* Sn(OH)3-OSn(OH)2CH3 in water, starting structure, before any attack on the bond at the dash: B3LYP-D4/C-PCM Sn-O distance (bond to the leaving group) 1.967 Å
* clean NiAl(110) slab, F atom (bonded to Al of the surface; one of 2 alike) of reacted ClF3 (split into Cl (on Al and Ni) and 3 × F (on Al)), adsorbed at a surface density of 1.08 × 10¹⁴ per cm²: r2SCAN ΔSCF on r2SCAN+rVV10 geometries (remark: not checked against measurements; other products may be lower) core-level F 1s binding-energy shift (relative to F bonded to Cl in gaseous ClF3, the mean over its unlike such atoms, after adding the adsorbate-free surface's work function) -5.06 eV, initial-state part of the F 1s shift (relative to F bonded to Cl in gaseous ClF3, the mean over its unlike such atoms, after adding the adsorbate-free surface's work function) -2.96 eV, final-state (screening) part of the F 1s shift (relative to F bonded to Cl in gaseous ClF3, the mean over its unlike such atoms, after adding the adsorbate-free surface's work function) -2.10 eV
* tricarbonyl(1,3-cyclohexadiene)ruthenium adsorbed on W(110), with half a layer of O in threefold hollows (2×1), coverage 0.88 per nm², intact: vdW-DF2 (remark: not checked against measurements; a bond of the surface opens) adsorption energy (negative if bound) -0.38 eV
* amorphous InGaZnO4 of low density (4.75 g/cm³), In atom (neighbours O at 1.98, 2.03, 2.09 and 2.21 Å; nearest metal Zn at 2.91 Å; 2.33 Å from the defect) at an O vacancy (charge +1; the missing O was bonded to 2 In and 1 Ga; nearest metals Ga at 1.7 Å, In at 2.0 Å, In at 2.3 Å, Ga at 3.3 Å and Zn at 3.8 Å): DFT-r2SCAN (remark: a learned potential made the glass; this form is never the stable one in HSE06) net s spin on the atom (in its PAW sphere) 0.002 electrons, net p spin on the atom (in its PAW sphere) 0.000 electrons, net d spin on the atom (in its PAW sphere) 0.003 electrons
* Nb (columbium) [Im-3m, cubic], substitutional Zn on the Nb site at the 1/2⟨111⟩ edge dislocation, Burgers vector b = 1/2⟨111⟩, ξ = ⟨112⟩, glide on (110), linear defect density of 1 per 8.0 Å: r2SCAN on PBEsol geometries (remark: this method missed its lab check in other metals) binding energy to the dislocation (positive if they attract) 0.44 eV
* Cu2O(100) with bridging OH at an areal density of 5.6/nm², standing in for copper's native oxide, reaction C5H7O2* + H2 → Hacac + H* at a full inhibitor layer of acetylacetone (enol) (bound by Hacac + OH* → C5H7O2* + H2O; 2.8 per nm²), lateral cell area: 1.43 nm²: optB88-vdW//r2SCAN+rVV10 (remark: r2SCAN+rVV10 missed its lab check on layers' densities and losses; a higher saddle may lie on the way) activation barrier (from the adsorbed state) 1.04 eV, transition-state energy (relative to the separated reactants) 0.98 eV
* Br in place of one Pd atom 1.9 Å below the Pd(100) surface, Br relaxes off the site: rev-vdW-DF2 (remark: metastable, as the impurity lies over 1 eV lower away from the site) height of Br above the clean surface's top atoms -0.70 Å, displacement of Br from the lattice site 1.23 Å, distance from Br to the nearest Pd 2.46 Å, Bader charge of Br -0.06 e, largest displacement of a host atom 0.39 Å
* SiO2 on polar 4H-SiC surfaces, added Si atom (bonded to 4 Si at 2.17 to 2.24 Å; 1.1 Å into the 4H-SiC from the interface at the Si face (0001) of 4H-SiC) at Si on C's site (charge 0; 1.1 Å into the 4H-SiC from the interface at the Si face (0001) of 4H-SiC) in a stack: HSE06 ΔSCF (remark: atoms' shifts narrowly missed their lab check; one small model of the interface; the frozen core made Si's shifts 12% too large in test molecules) core-level Si 2p binding-energy shift (relative to the mean line inside the 4H-SiC without the defect) -2.73 eV
* the reaction CCHCHC* → 2 CHC* on Ru(10-15): harmonic transition-state theory on RPBE//rev-vdW-DF2 log10 of the forward rate constant in s⁻¹ (200 °C) 4.5, log10 of the forward rate constant in s⁻¹ (300 °C) 6.0, log10 of the forward rate constant in s⁻¹ (400 °C) 7.1, log10 of the backward rate constant in s⁻¹ (300 °C, per site at unit coverages) -0.1
* gaseous ZrCp(OH)⁺, cation of: (cyclopentadienyl)(hydroxo)zirconium: ωB97M-V//ωB97X-D3(BJ) ground-state spin multiplicity 2
* isolated C atom on unsupported monolayer WS2 (1H phase) with one upper-surface S vacancy, where it lands from above: r2SCAN+rVV10 harmonic wavenumber of the guest with the sheet held still (highest mode) 660 cm-1, harmonic wavenumber of the guest with the sheet held still (2nd highest mode) 647 cm-1, harmonic wavenumber of the guest with the sheet held still (3rd highest mode) 613 cm-1
* TiCp(NMe2)3 adsorbed on hydroxylated α-Al2O3(0001), with 15.3 bridging OH per nm², intact molecule, surface coverage 0.73 nm^-2: RPBE-D3//r2SCAN+rVV10 (remark: not checked against measurements) adsorption energy (negative if bound) -1.06 eV
* a free-standing (100) film of 8 cation layers cut from tetragonal (P42/nmc) ZrO2, indexed on a 3.6 × 3.6 × 5.2 Å cell, at -1.5% biaxial strain, bare: r2SCAN+rVV10 (remark: not checked against measurements; the film left that phase as it relaxed, and what it became depends on the search) mean bond length of O bound to 3 cations (at the surface) 2.14 Å, mean Bader charge of O bound to 3 cations (at the surface) -1.31 e
* gaseous 2,4-dimethyl-1,3-pentadiene (Hdmpd), C atom (bonded to 3 H and C; the higher in binding energy of 2 such), in the isolated-molecule limit: RPBE ΔSCF on r2SCAN+rVV10 geometries core-level C 1s binding energy (from the vacuum level, calibrated to one measured line) 290.43 eV, core-level C 1s binding-energy shift (relative to C bonded to 4 H in gaseous CH4) -0.41 eV
* Cu (copper) [Fm-3m, cubic], interstitial O paired with Mo substituting for Cu, 108-site cell, d_pair = 4.12 Å, 1 host neighbor in common, CN(O–Cu) = 6: DFT-r2SCAN shortest O-Cu distance 1.94 Å
* amorphous HfO2 with 6.7 OH per nm², surface O atom (bonded to 3 Hf; 3.9 Å below the adsorbate-free surface's top heavy atom) beside reacted F2 (split into 2 × F (on Hf)), coverage 0.84 per nm²: PBEsol ΔSCF on r2SCAN+rVV10 geometries (remark: its lab check passed, but had no case like this; one small patch, and a learned potential made the glass; other products may be lower) core-level O 1s binding energy (from the vacuum level of the adsorbate-free surface, calibrated to one measured line) 534.37 eV, core-level O 1s binding-energy shift (relative to the substrate's own line) -0.14 eV
* neutral N atom interacting with a neutral Pb atom in vacuum, lowest state found, φ defined by V(r) = (Z_1Z_2e²/4πε_0r)φ(r): scalar-relativistic r2SCAN (remark: not checked against measurements; lacks spin-orbit coupling, which matters here) screening function (0.8 Å apart) 0.0178, screening function (0.9 Å apart) 0.0124, screening function (1 Å apart) 0.00859, screening function (1.1 Å apart) 0.00583, screening function (1.2 Å apart) 0.00381, screening function (1.3 Å apart) 0.00234
* gas-phase reaction BiMe3 + NH3 → BiMe2(NH2) + CH4: PBE0-D3(BJ) magnitude of the transition state's imaginary frequency 830 cm-1, N-H distance in the transition state (breaking bond) 1.143 Å, Bi-C distance in the transition state (breaking bond) 2.830 Å, C-H distance in the transition state (forming bond) 1.634 Å, Bi-N distance in the transition state (forming bond) 2.311 Å
* ZrB2 (zirconium boride) [P6/mmm, hexagonal], hydrogen trapped by the boron vacancy, H at a site neighboring 1 B: DFT-r2SCAN vibrational energy ħω of H in the fixed host (lowest of three modes) 53 meV, vibrational energy ħω of H in the fixed host (middle of three modes) 97 meV, vibrational energy ħω of H in the fixed host (highest of three modes) 240 meV
* neutral Sn atom interacting with a neutral Ir atom in vacuum, lowest state found, E(AB) − E(A) − E(B): scalar-relativistic PBE0 (remark: not checked against measurements) interaction energy (0.9 Å apart) 477.3 eV, interaction energy (1 Å apart) 301.8 eV
* mono-H-terminated Si(100)-(2×1) (one H bonded to each dimer atom), etch step (*Ge)(*Si)(*SiH)SiH + HCl(g) → (*Si)(*SiH)SiHCl + *GeH (HCl breaking the Si-Ge back bond; Ge in place of one of the site's Si neighbours), lateral cell area of 1.18 nm²: transition-state theory on ωB97M-V//r2SCAN+rVV10 (remark: r2SCAN+rVV10 missed its lab check on barriers; a lower path may exist) log10 of the rate of crossing the barrier in s⁻¹ (from the gas at 1 Torr, per free site, 25 °C) -19.0, log10 of the rate of crossing the barrier in s⁻¹ (from the gas at 1 Torr, per free site, 250 °C) -9.5, log10 of the rate of crossing the barrier in s⁻¹ (from the gas at 1 Torr, per free site, 600 °C) -4.3, log10 of the rate constant of crossing the barrier in s⁻¹ (from the adsorbed state, 25 °C) -12.8, log10 of the rate constant of crossing the barrier in s⁻¹ (from the adsorbed state, 250 °C) -2.2
* AB-type thermal ALD process (A = Ti(C6H6)2, B = SiH2I2) for TiSi2 on Si-terminated TiSi2(111) in the C54 structure, doses: 10 Pa for 2 s then 100 Pa for 10 s, with 5 s purges: a mean-field microkinetic model on r2SCAN+rVV10//rev-vdW-DF2 (worse than guessing on published processes) (remark: this model missed its lab check; the model has no sink for the precursor's carbon, so any that stays limits growth; saturation is unsure, as dense layers rebuild the surface; no growth of TiSi2, with solid SiC favoured; that may be false, as this functional puts deposition too far uphill; the lack of growth may be false, as a ligand can't leave in the model) net Si growth per cycle (100 °C) 0.00 atoms/nm², net Ti growth per cycle (100 °C) 0.00 atoms/nm²
* the gas-phase insertion SiH2I2 + SiH2 → SiH3SiHI2: PBE0-D3(BJ)//ωB97X-D3(BJ) reaction enthalpy at 298 K -256.5 kJ/mol
* WSi2–O–WSi2 sandwich with C11b-structure (110) leads and 15.5 interlayer atoms per nm², lower layer first, close-packed rows parallel: DFT-r2SCAN (remark: an idealized interface; a lower structure may exist) mean Bader charge of the interlayer's O atoms -1.65 e, shortest O-Si distance 1.62 Å, shortest O-W distance 1.97 Å
* amorphous SiO2 film surface with an areal OH density of 4.1/nm², reaction O-[C3H9Si]* + Hf(NO3)4 → O-Hf(NO3)3* + [C3H9Si]NO3 at a full inhibitor layer of (dimethylamino)trimethylsilane (bound by SiMe3(NMe2) + H* → SiC3H9* + C2H7N; 2.8 per nm²), less one molecule per cell,, lateral cell area: 1.45 nm²: r2SCAN+rVV10 (remark: not checked against measurements; one patch of a glass that a learned potential made; the slab has a lower form) transition-state energy (relative to the separated reactants) 0.99 eV, activation barrier (from the adsorbed state) 2.02 eV, reaction energy (from the separated reactants to the adsorbed products) -0.50 eV, reaction energy (from the separated reactants to the separated products) -0.17 eV
* a-InGaZnO (In:Ga:Zn = 1:1:2), Zn atom (bonded to 5 O at 1.94 to 2.18 Å), sample 4, generated by quenching, no defect introduced: DFT-r2SCAN (remark: such values missed their lab check; a learned potential made the glass) quadrupole coupling C_Q of ⁶⁷Zn -11.7 MHz, field-gradient asymmetry η 0.64
* the reaction HF* → F* + H* on Al/Rh-terminated RhAl(110): r2SCAN+rVV10//rev-vdW-DF2 (remark: not checked against measurements) reaction energy (each species adsorbed separately) -1.22 eV
* gaseous AuI, name: gold monoiodide: PBE0-D3(BJ)//ωB97X-D3(BJ) (remark: not checked against measurements; includes a large, rough spin-orbit shift) vertical ionization energy 9.01 eV, adiabatic ionization energy 9.01 eV
* tetragonal (P42/nmc) Hf0.5Zr0.5O2 with Y on 9.38% of the cation sites and P on 9.38% of the cation sites, stress-free, one quasi-random Hf13Zr13Y3P3O64 cell: DFT-r2SCAN (remark: not checked against measurements; the tetragonal cell is distorted, and is tetragonal only on average) shortest edge of the pseudocubic cell 5.094 Å, middle edge of the pseudocubic cell 5.142 Å, longest edge of the pseudocubic cell 5.202 Å
* 4H-SiC [P63mc], C on Si's site next to P on Si's site, 4H polytype, charge +1, on the Si site with 4 C at 1.88 to 1.89 Å, atom: P with 4 C at 1.81 to 1.87 Å, part of the defect: r2SCAN ΔSCF (remark: such values missed their lab check, which had only other elements) core-level P 2p binding-energy shift (relative to P on Si's site at charge +1) -0.04 eV, initial-state part of the P 2p shift (relative to P on Si's site at charge +1) 0.00 eV, final-state (screening) part of the P 2p shift (relative to P on Si's site at charge +1) -0.04 eV
* gaseous AsH(tBu), name: (tert-butyl)hydridoarsenic: ωB97M-V without VV10//ωB97X-D3(BJ) dipole moment 1.11 D
* gas-phase dissociation InMe2(NCO)⁻ → InMe2⁻ + NCO: ωB97M-V//ωB97X-D3(BJ) (remark: not checked against measurements) dissociation energy at 0 K 3.91 eV